According to r2SCAN, tetragonal BaF6MgPb [#107] has a net spin moment of 0.0 μB per atom.